Computed values

Crystal; Method; Remark; E_TS − E_IS, with the adsorbed reactant as initial state [eV]
SiH3SiH* → SiH3* + SiH* on Si-terminated tetragonal MoSi2(112); rev-vdW-DF2; this method missed its lab check; 0.63